Calculated properties

When modified spinel cobalt orthosilicate is calculated with HSE06 hybrid DFT, the Young's modulus in HSE06 is 218 GPa, the shear modulus in HSE06 is 83 GPa, the bulk modulus in HSE06 is 187 GPa and the Young's modulus over density is 43.1 GPa cm³/g. Measurements on Co2SiO4 (phase not stated) find a shear modulus of 62 GPa (300 K, isotropic average). Measurements on Co2SiO4 (spinel, Fd-3m) find a bulk modulus of 206 GPa (pressure derivative assumed 4, static compression XRD). We ran HSE06 hybrid DFT on SrLa2Sc2O7 (I4/mmm) and found that its Young's modulus in HSE06 is 196 GPa, its shear modulus in HSE06 is 77 GPa and its bulk modulus is 148.3 GPa. We ran HSE06 hybrid DFT on Y₂VO₅ (No. 15) and found that its Young's modulus in HSE06 is 128 GPa, its shear modulus is 50.7 GPa and its bulk modulus in HSE06 is 90 GPa. We ran HSE06 hybrid DFT on Mg₆VO₈ (No. 225) and found that its Young's modulus in HSE06 is 262 GPa, its shear modulus is 108.3 GPa, its bulk modulus is 151 GPa, its shear modulus of the softest plane and direction is 86.8 GPa and its ratio of bulk to shear modulus is 1.39. When CaTa₂O₆ (calcium metatantalate) (No. 60) is calculated with HSE06 hybrid DFT, the Young's modulus in HSE06 is 150 GPa, the shear modulus is 58.4 GPa and the bulk modulus in HSE06 is 118 GPa. We ran HSE06 hybrid DFT on normal spinel magnesium aluminate and found that its Young's modulus in HSE06 is 272 GPa, its shear modulus in HSE06 is 107 GPa and its bulk modulus is 202 GPa. In experiments on it, the Young's modulus is 260 GPa (spinel, 298 K), the shear modulus is 108 GPa and the bulk modulus is 196.2 GPa. We ran HSE06 hybrid DFT on CuSc5S8 (F-43m) and found that its Young's modulus in HSE06 is 74 GPa, its shear modulus is 28 GPa, its bulk modulus is 76 GPa, its shear modulus of the softest plane and direction is 19.6 GPa and its least Poisson's ratio over all directions is 0.117. We ran HSE06 hybrid DFT on Y3VO6 (Cmc21) and found that its Young's modulus in HSE06 is 167 GPa, its shear modulus is 64.1 GPa and its bulk modulus in HSE06 is 143 GPa. When LiSrSb (Pnma) is calculated with HSE06 hybrid DFT, the Young's modulus in HSE06 is 66 GPa, the shear modulus is 27.6 GPa, the bulk modulus in HSE06 is 36 GPa and the polycrystalline Poisson's ratio is 0.192. We ran HSE06 hybrid DFT on Ruddlesden-Popper strontium orthotitanate (No. 139) and found that its Young's modulus in HSE06 is 207 GPa, its shear modulus is 82.8 GPa, its bulk modulus in HSE06 is 139 GPa and its polycrystalline Poisson's ratio is 0.251. When HfZr₂N₄ (No. 63) is calculated with HSE06 hybrid DFT, the Young's modulus in HSE06 is 319 GPa, the shear modulus is 124.5 GPa, the bulk modulus in HSE06 is 244 GPa and the polycrystalline Poisson's ratio is 0.282. When Ba3Ti4O9 (R-3m) is calculated with HSE06 hybrid DFT, the Young's modulus in HSE06 is 162 GPa, the shear modulus in HSE06 is 62 GPa, the bulk modulus in HSE06 is 134 GPa and the Young's modulus over density is 27.9 GPa cm³/g.